LDA run on orthorhombic NbB4 in Immm finished: D(E) averaged from about 0.2 eV below to about 0.2 eV above EF = 0.301 states/eV per atom
HSE06 run on tetragonal Ni2HfSi2 in I4/mmm finished: D(E) averaged from about 0.2 eV below to about 0.2 eV above EF = 0.333 states/eV per atom
LDA run on orthorhombic RuNb2TiN2 in Imm2, lattice fixed to that of TiMo2RuN2 finished: D(E) averaged from about 0.2 eV below to about 0.2 eV above EF = 0.465 states/eV per atom
HSE06 run on monoclinic In2AlMgSr2 in Cm finished: D(E) averaged from about 0.2 eV below to about 0.2 eV above EF = 0.351 states/eV per atom
HSE06 run on orthorhombic B4AlSb3As2 in Imm2, [001] axis strained uniaxially by +0.75% finished: D(E) averaged from about 0.2 eV below to about 0.2 eV above EF = 0.035 states/eV per atom, energy relative to the unstrained structure = 0.402 meV atom⁻¹, tension-positive uniaxial stress = 1.066 GPa
LAK run on ScTa2Zn6 in P6/mmm finished: D(E) averaged from about 0.2 eV below to about 0.2 eV above EF = 0.515 states/eV per atom
MS1 run on hexagonal SnZnCd in P63mc, lattice fixed to that of MgZnSn finished: D(E) averaged from about 0.2 eV below to about 0.2 eV above EF = 0.320 states/eV per atom
LDA run on tetragonal SnAg in I41/amd finished: D(E) averaged from about 0.2 eV below to about 0.2 eV above EF = 0.363 states/eV per atom, average vF = 10.24 10⁵ m/s
AM05 run on PbGe2 in P-3m1, on the lattice of SnGe2 finished: D(E) averaged from about 0.2 eV below to about 0.2 eV above EF = 0.134 states/eV per atom
HSE06 run on tetragonal zirconium trialuminide (Al3Zr) in P4/mmm, lattice fixed to that of Mg3Zr finished: D(E) averaged from about 0.2 eV below to about 0.2 eV above EF = 0.636 states/eV per atom, average vF = 5.226 10⁵ m/s
PBEsol run on tetragonal AgNb8 in I4/mmm finished: D(E) averaged from about 0.2 eV below to about 0.2 eV above EF = 0.954 states/eV per atom
LDA+SOC run on rhombohedral GaSbAs2 in R-3m, lattice fixed to that of GaAlAs2 finished: D(E) averaged from about 0.2 eV below to about 0.2 eV above EF = 0.293 states/eV per atom, average vF = 13.12 10⁵ m/s